Q: What does r²SCAN give for tetragonal SnCu$_4$Ca$_2$Sb$_3$ (No. 115)?
A: The reflectance (450 nm) is 48 %, the reflectance (550 nm) is 41 %, the reflectance (633 nm) is 38 % and the reflectance (650 nm) is 38 %.

Task: estimate the r²SCAN result for monoclinic Cu$_5$Te$_2$S$_2$ (No. 12).
Answer: reflectance (450 nm) 26 %, reflectance (550 nm) 31 %, reflectance (633 nm) 36 % and reflectance (650 nm) 36 %

Q: What does r²SCAN give for tetragonal In$_3$Ag$_4$MgSr$_2$ (No. 115)?
A: The reflectance (450 nm) is 58 %, the reflectance (550 nm) is 73 %, the reflectance (633 nm) is 76 % and the reflectance (650 nm) is 77 %.

Task: estimate the r²SCAN result for rhombohedral GaZn$_2$Pd$_4$Ca (No. 166).
Answer: reflectance (450 nm) 47 %, reflectance (550 nm) 56 %, reflectance (633 nm) 65 % and reflectance (650 nm) 66 %

Task: estimate the r²SCAN result for BaIr2Al9 (P6/mmm).
Answer: reflectance (450 nm) 58 %, reflectance (550 nm) 60 %, reflectance (633 nm) 55 % and reflectance (650 nm) 54 %

Q: What does r²SCAN give for tetragonal Ni$_7$AsP$_2$ (No. 139)?
A: The reflectance (450 nm) is 47 %, the reflectance (550 nm) is 53 %, the reflectance (633 nm) is 56 % and the reflectance (650 nm) is 56 %.

Task: estimate the r²SCAN result for trigonal Ni$_6$Sc$_2$Si (No. 164).
Answer: reflectance (450 nm) 58 %, reflectance (550 nm) 59 %, reflectance (633 nm) 62 % and reflectance (650 nm) 62 %

Q: What does r²SCAN give for tetragonal Ga$_5$RuMg$_4$ (No. 107)?
A: The reflectance (450 nm) is 67 %, the reflectance (550 nm) is 67 %, the reflectance (633 nm) is 65 % and the reflectance (650 nm) is 66 %.

Task: estimate the r²SCAN result for hexagonal NiScLaP$_2$ (No. 186).
Answer: reflectance (450 nm) 38 %, reflectance (550 nm) 42 %, reflectance (633 nm) 43 % and reflectance (650 nm) 44 %

Q: What does r²SCAN give for Sc8CSe3S3 (R-3m)?
A: The reflectance (450 nm) is 21 %, the reflectance (550 nm) is 36 %, the reflectance (633 nm) is 46 % and the reflectance (650 nm) is 48 %.

Q: What does r²SCAN give for tetragonal Nb$_2$La$_2$O$_5$Se$_2$ (No. 139)?
A: The reflectance (450 nm) is 18 %, the reflectance (550 nm) is 13 %, the reflectance (633 nm) is 8 % and the reflectance (650 nm) is 9 %.

Q: What does r²SCAN give for orthorhombic PtNb$_2$Ti (No. 40)?
A: The reflectance (450 nm) is 63 %, the reflectance (550 nm) is 67 %, the reflectance (633 nm) is 67 % and the reflectance (650 nm) is 67 %.